Computed values

Task: estimate the DFT-r2SCAN result for atomic Al(ads) on the Al/Ni-terminated (110) plane of CsCl-type NiAl (surface reconstruction not considered) (remark: not checked against measurements).
Answer: E_form^eff (T = 300 °C, vs. bulk crystal at exact stoichiometry) 1.26 eV

Q: What does ωB97M-V//ωB97X-D3(BJ) give for the gas-phase ion-pair formation e⁻ + GaH2F → GaH2⁺ + F⁻ + e⁻ (remark: not checked against measurements)?
A: The thermochemical onset at 0 K is 9.27 eV.

Q: What does DFT-r2SCAN give for the Niᵢ defect in Ni1 Si1 (#62) (remark: not checked against measurements)?
A: The migration volume along c is 3.1 Å³, the ν* (Vineyard), ∥ c is 64 THz and the magnitude of the imaginary frequency at the saddle point along c is 4.1 THz.

Task: estimate the r2SCAN+rVV10 result for In-substituted wurtzite AlN (33.3% cation-site substitution) (single-domain (0001) epitaxial film, +3% biaxial strain, alloy modeled by one Al₃₂In₁₆N₄₈ SQS) (remark: this method missed its lab check).
Answer: substrate-clamped piezoelectric constant d33,f in the out-of-plane direction 7.10 pm/V

Task: estimate the rev-vdW-DF2 result for Al(N(CH₃)₂)3I adsorbed on the Al-terminated Al₃Ta(110) surface.
Answer: minimum Al(ads)-Al(surf) bond distance 3.06 angstrom, smallest bond length between N of the adsorbate and Al of the surface 2.05 angstrom, longest Al-N bond length in the adsorbate 2.06 angstrom, longest C-N bond length in the adsorbate 1.50 angstrom and intra-adsorbate Al–I bond length 2.65 angstrom

Q: What does scalar-relativistic r2SCAN give for the Al + Os system (two neutral atoms in free space) (in the lowest electronic state located)?
A: The energy spacing of the two most stable electronic configurations identified at an interatomic distance of 0.3 Å is 0.95 eV, the energy spacing of the two most stable electronic configurations identified at an interatomic distance of 0.35 Å is 0.57 eV, the energy spacing of the two most stable electronic configurations identified at an interatomic distance of 0.4 Å is 0.46 eV, the energy spacing of the two most stable electronic configurations identified at an interatomic distance of 0.7 Å is 0.49 eV, the energy spacing of the two most stable electronic configurations identified at an interatomic distance of 0.8 Å is 0.51 eV and the energy spacing of the two most stable electronic configurations identified at an interatomic distance of 0.9 Å is 0.92 eV.

Q: What does B2GP-PLYP-D3(BJ)//ωB97X-D3(BJ) give for the gas-phase reaction e + FeS₂ → FeS + S⁺ + 2e (remark: not checked against measurements; a ground state's spin is unsure)?
A: The thermochemical onset at 0 K is 13.08 eV.

Q: What does scalar-relativistic r2SCAN give for the Na + W system (two neutral atoms in free space) (unrestricted formalism, lowest electronic state obtained)?
A: The net number of unpaired electrons at 0.25 Å is 1, the net number of unpaired electrons at 0.3 Å is 3, the net number of unpaired electrons at 0.35 Å is 3, the net number of unpaired electrons at 0.4 Å is 3, the net number of unpaired electrons at 0.45 Å is 3 and the net number of unpaired electrons at 0.5 Å is 3.

Task: estimate the ωB97X-D3(BJ) result for the entrance-channel complex of the gas-phase HfI₄ + HOSiH₂OSiH₂OH → Hf(OSiH₂OSiH₂OH)I₃ + HI reaction (singlet; second reactant: a molecular model of a pair of neighbouring silanols; surface modeled: silica).
Answer: ΔS with respect to the free reactants at 298 K and 1 bar -206.3 J/(mol K), r(Hf–O) for the extra bond linking the two reactants 2.32 angstrom, Hf-O Mayer bond order (extra bond between the reactants) 0.36 and Hirshfeld fragment charge (first reactant) -0.26 e

Q: What does B2GP-PLYP-D3(BJ)//ωB97X-D3(BJ) give for the gas-phase dissociative electron attachment e⁻ + ZrCpBr → ZrCp + Br⁻ (remark: not checked against measurements; a ground state's spin is unsure)?
A: The thermochemical onset at 0 K is 1.91 eV.

Task: estimate the ωB97M-V/SMD//B3LYP-D4 result for the aqueous cleavage of the Si-O bond of Si(NHSiH3)(OSiH3)(OH)-OSiH3 (a cluster model of silicon oxynitride) by water (3 further explicit waters, in pure water, associative path) (remark: this method missed its lab check; the change with temperature is unreliable).
Answer: largest free energy barrier at 80 °C measured from the reactants or any preceding minimum 94.1 kJ mol⁻¹, log10 k (Eyring, per bond, k in s⁻¹, 80 °C, pure water) -1.1, largest free energy barrier at 160 °C measured from the reactants or any preceding minimum 110.8 kJ mol⁻¹ and log10 k (Eyring, per bond, k in s⁻¹, 160 °C, pure water) -0.4

Q: What does HSE06 on r2SCAN geometries give for an O atom (bonded to 3 In and 1 Ga; 3.59 Å from the defect) at interstitial H (charge -1; as a hydroxyl; nearest metals Ga at 2.7 Å, In at 2.8 Å, In at 2.8 Å, Zn at 2.9 Å and In at 2.9 Å) in am-InGaZnO₄ (remark: such values missed their lab check; a learned potential made the glass; it may ionize in a larger cell; metals trap two of the electrons, and in HSE06 such forms are almost never as stable as charge +1)?
A: The ¹⁷O quadrupole coupling constant (C_Q) is -2.36 MHz.

Q: What does r2SCAN+rVV10 give for the reaction CH3* + H* → CH2* + H2(g) (elimination from an adsorbed fragment; the group's H leaves with the other site's H, and its C atom bonds to that site) at two neighbouring top atoms (Si-CH3 and Si-H) on otherwise H-covered 4H-SiC(0001) (0.98 nm² cell)?
A: The H-H distance at the transition state (a bond that the reaction forms) is 0.86 Å, the saddle-point distance R(C···Si) of the bond formed in the reaction is 2.66 angstrom, the TS bond length of the scissile C-H bond is 1.96 angstrom, the TS bond length of the scissile Si-H bond is 1.89 angstrom and the lower bound for the imaginary frequency ν‡ at the saddle point is 838 cm⁻¹.

Q: What does RPBE give for an ordered alloy with In on 1 of 16 Si sites in Si (Fd-3m) (neutral Si15In cell of symmetry F-43m, in shear on (111) along [11-2], other stresses relaxed)?
A: The true shear stress τ at γ = 21% is 5.69 GPa, the true shear stress τ at γ = 24.5% is 5.98 GPa, the true shear stress τ at γ = 28% is 6.21 GPa, the true shear stress τ at γ = 31.5% is 6.19 GPa and the true shear stress τ at γ = 35% is 5.91 GPa.

Q: What does RPBE//rev-vdW-DF2 give for the reaction SiH2OH* → SiHOH* + H* on Si-terminated Mo3Si(110) (remark: the top lies below the separated reactants or products)?
A: The activation energy from the adsorbed reactant is 0.09 eV.

Task: estimate the HSE06 band edges on the r2SCAN+rVV10 line-up result for a short-circuited Ir(001)/Hf₀.₅Zr₀.₅O₂(001)/Ir(001) capacitor with the film in the ferroelectric Pca2_1 phase (idealized single-domain stack with sharp interfaces, ordered alloy film of 8 cation planes, its in-plane lattice imposed on cubic close-packed Ir, polarization taken as the change from cubic fluorite) (remark: this method missed its lab check; the electrode is strained by up to 7.4%; an electrode reconstructed).
Answer: E_C − E_F at the interface that the polarisation points away from 2.71 eV, electron injection barrier at the electrode to which the polarization points 3.19 eV, Schottky barrier for holes Φ_Bp (P away from the contact) 3.05 eV and hole Schottky barrier height with polarization pointing toward the interface 2.57 eV